{"compound": "PtS4Sn", "space_group": "P-3m1, #164", "method": "r2SCAN+rVV10", "remark": "without LO-TO splitting", "top zone-centre optical mode [cm^-1]": 364}
{"compound": "CuIn2O4", "space_group": "Fd-3m, #227", "method": "MACE-MPA-0 (machine-learned potential)", "remark": "without LO-TO splitting", "top zone-centre optical mode [cm^-1]": 476}
{"compound": "Hf2Lu2O7 pyrochlore", "method": "DFT-PBE", "remark": "without LO-TO splitting", "top zone-centre optical mode [cm^-1]": 793}
{"compound": "L12 FeNi3", "space_group": "Pm-3m", "method": "DFT-PBEsol", "remark": "without LO-TO splitting", "top zone-centre optical mode [cm^-1]": 288}
{"compound": "In4La3Sc", "space_group": "I4mm, #107", "method": "SevenNet-0 (machine-learned potential)", "remark": "without LO-TO splitting", "top zone-centre optical mode [cm^-1]": 111}
{"compound": "InAlNSb", "space_group": "Pmm2", "method": "DFT-PBE", "remark": "without LO-TO splitting", "top zone-centre optical mode [cm^-1]": 698}
{"compound": "Al3AsP2", "space_group": "Pmm2, #25", "system": "+1.2% shear strain between [001] and [100]", "method": "PET-MAD-S 1.6 (machine-learned potential)", "remark": "without LO-TO splitting", "top zone-centre optical mode [cm^-1]": 461}
{"compound": "O4SiSn", "space_group": "Cmmm, #65", "system": "+1.5% biaxial strain in the (001) plane, other dimensions held", "method": "DFT-PBEsol", "remark": "without LO-TO splitting", "top zone-centre optical mode [cm^-1]": 786}
{"compound": "Br4InNa", "space_group": "P3m1, #156", "system": "-1.5% uniaxial strain along [11-20]", "method": "optB88-vdW", "remark": "without LO-TO splitting", "top zone-centre optical mode [cm^-1]": 174}
{"compound": "MoNbS2Se2", "space_group": "P3m1, #156", "method": "GFN1-xTB (tight binding)", "remark": "without LO-TO splitting", "top zone-centre optical mode [cm^-1]": 362}
{"compound": "Ba2NbO6Sn", "space_group": "Pmm2, #25", "method": "MACE-MPA-0 (machine-learned potential)", "remark": "doubtful; without LO-TO splitting", "top zone-centre optical mode [cm^-1]": 497}
{"compound": "As3Ga2In", "space_group": "I-4m2, #119", "system": "+2.4% biaxial strain in the (001) plane, other dimensions held", "method": "DFT-PBEsol", "remark": "without LO-TO splitting", "top zone-centre optical mode [cm^-1]": 236}
{"compound": "MoS2Se2W", "space_group": "Pm, #6", "system": "-4.5% biaxial strain in the (001) plane", "method": "GFN1-xTB (tight binding)", "remark": "doubtful: it relaxed to a cell whose proportions differ from the given one's by over 8%; without LO-TO splitting", "top zone-centre optical mode [cm^-1]": 417}
{"compound": "InN2Sc", "space_group": "C2/m, #12", "method": "DFT-PBEsol", "remark": "without LO-TO splitting", "top zone-centre optical mode [cm^-1]": 593}
{"compound": "Cd7S4Se3", "space_group": "R3m, #160", "method": "PET-MAD-S 1.6+D3(BJ) (machine-learned potential)", "remark": "without LO-TO splitting", "top zone-centre optical mode [cm^-1]": 298}
{"compound": "Bi2SeTe2", "system": "sheet, -0.8% biaxial strain in its plane", "method": "DFT-PBEsol", "remark": "without LO-TO splitting", "top zone-centre optical mode [cm^-1]": 162}